Computed values

| formula | space group | system | theory | result | experiment |
|---|---|---|---|---|---|
| C2NiTi4 | #139 | - | r2SCAN meta-GGA | incompressibility 181 GPa | - |
| rock-salt caesium iodide | - | - | r2SCAN+rVV10 | formation enthalpy -1.8 eV per atom | CsI (Pm-3m): formation enthalpy -83.9 kcal/mol (298 K) |
| Ge4IrNi3Y2 | #99 | - | r2SCAN meta-GGA | formation enthalpy -0.7 eV per atom | - |
| O8Ta3 | #51 | - | r2SCAN meta-GGA | incompressibility 190 GPa | - |
| MgO2Sr | #62 | - | r2SCAN meta-GGA | modulus of elasticity in shear 47 GPa; Young's modulus (Y) 113 GPa | - |
| InNb12Sn3 (114) | #47 | - | r2SCAN meta-GGA | electron work function 4.0 eV | - |
| SrMg | Pm-3m | (110) surface | r2SCAN meta-GGA | E_surf 0.5 J m-2 | - |
| bismuth orthoborate | #14 | start: r²SCAN | GW (G₀W₀@r2SCAN) | calculated band gap Eg 5.1 eV | - |
| ScNbGe | P4/nmm | - | GGA-PBEsol | average volume per atom 18 Å3/atom | - |
| AgK2S4Ta | #70 | - | r2SCAN+rVV10 | calculated direct gap Eg^dir 2.73 eV | - |
| HRb3Se2 | #14 | - | r2SCAN+rVV10 | energy of the self-trapped hole level above the valence band maximum 0.80 eV; hole self-trapping energy 0.327 eV | - |
| SSeTl2 | #69 | - | G₀W₀@r2SCAN, before the exciton | calculated G₀W₀ quasiparticle gap (excitonic effects neglected) 0.94 eV | - |
| orthorhombic perovskite O3SrU | - | - | r2SCAN meta-GGA | Wulff shape elongation 1.001; equilibrium morphology flatness 1; average surface energy γ_avg of the Wulff particle 0.78 J m-2; formation energy ΔEf for a 5 nm crystallite -3.314 eV per atom | - |
| B6Mn5 (131) | #65 | slab: large | learned potential, on a structure that it relaxed and DFT didn't | ΔE_H* (MLFF energy and relaxation, not DFT-relaxed) -0.54 eV; ΔE_Cl* (MLFF energy and relaxation, not DFT-relaxed) -0.99 eV; ΔE_H* − ΔE_Cl* (ML potential, geometry relaxed by the same potential and not by DFT) 0.44 eV | - |
| Th2Co17 | R-3m | - | r2SCAN meta-GGA | calculated density 9.96 g/cm^3; formation energy with respect to competing phases -5 meV/atom; cohesive energy (E_coh) 4.91 eV per atom; DOS(EF) 1.02 per eV per atom | - |
| As3Co3NiS5 | #146 | - | r2SCAN meta-GGA | calculated density 5.90 g/cm^3; formation energy with respect to competing phases 52 meV/atom; cohesive energy (E_coh) 3.93 eV per atom; DOS(EF) 0.26 per eV per atom | - |